## p(2×1)-O/Mo(110) (0.5 ML, threefold hollow), surface Mo atom (bonded to O and 10 Mo, and to P of the adsorbate; 1.1 Å below the adsorbate-free surface's top heavy atom) beside intact adsorbed PH3, adsorbed at an areal density of 0.89/nm²
r2SCAN on r2SCAN+rVV10 geometries results
ground-state Bader charge of Mo: 0.41 e
Bader charge of Mo with the core hole (hole charge included): -0.05 e